In(C2H3N3)(H2O)5³⁺ (aq), octahedral, singlet, ligand bound by 1 ring N, protonated at ring N; ligand, in any protonation state: 1,2,4-triazole | B3LYP-D4/C-PCM with 12 explicit outer waters (remark: a structure keeps a stray imaginary mode) | avg. d(In–N_ring) 2.218 angstrom | average indium–water bond length 2.206 angstrom | number of solute–outer water hydrogen bonds with the solute as donor 10 | number of solute–outer water hydrogen bonds with the solute as acceptor 1
Si(111), with one H on each top Si atom, etch step (*Si)GeH2F → *SiF + GeH2(g) (GeH2 leaving), 1.15 nm² cell | HSE06-D3(BJ)//r²SCAN+rVV10 (remark: r2SCAN+rVV10 missed its lab check on barriers; the products lie above the transition state; the saddle covers only part of the step) | ΔE‡ 1.59 eV | maximum energy increase from any state to any later state along the reaction path, counting desorption 1.75 eV
3C-silicon carbide (F-43m), Mg_C, q = +4, Mg relaxed off-site to a vacancy–interstitial-like geometry, no electron–phonon scattering, defect density 1e20 cm⁻³ | PBEsol (partly with r²SCAN force constants) + T-matrix and Boltzmann transport (remark: the same calculation in r2SCAN missed its lab check on dopants that give free carriers; from a small supercell, whose images affect the defect strongly) | average phonon-defect scattering rate at 2 THz due to the mass difference only 0.015 ns⁻¹ | average phonon-defect scattering rate at 3 THz due to the mass difference only 0.082 ns⁻¹ | average phonon-defect scattering rate at 4 THz due to the mass difference only 0.29 ns⁻¹ | average phonon-defect scattering rate at 6 THz due to the mass difference only 2.2 ns⁻¹ | average phonon-defect scattering rate at 8 THz due to the mass difference only 11 ns⁻¹ | average phonon-defect scattering rate at 12 THz due to the mass difference only 6.4 ns⁻¹
a free-standing (101) film of 8 cation layers cut from polar orthorhombic (Pca21) ZrO2, polar axis c, with 1 × (O replaced by N on the positive face and O replaced by F on the negative face) per 37 Å² cell | r²SCAN+rVV10 (remark: not checked against measurements) | cation Bader charge averaged over cation layer 1 (layer 1 at the positive polar face) 2.54 e | cation Bader charge averaged over cation layer 2 (layer 1 at the positive polar face) 2.61 e | cation Bader charge averaged over cation layer 3 (layer 1 at the positive polar face) 2.65 e | cation Bader charge averaged over cation layer 4 (layer 1 at the positive polar face) 2.68 e | cation Bader charge averaged over cation layer 5 (layer 1 at the positive polar face) 2.68 e | cation Bader charge averaged over cation layer 6 (layer 1 at the positive polar face) 2.68 e